Simulation summary

According to rev-vdW-DF2, Ge6AsNO8F6 in R3 has a photon energy at which the absorption coefficient reaches 10 μm⁻¹ of 2.699 eV, a reflectivity R(λ = 589 nm) of 13.40 %, a RI at 589 nm of 2.155, an extinction coefficient k at 589 nm of 0.000, a RI at 193 nm of 1.859 and an extinction coefficient k at 193 nm of 1.131.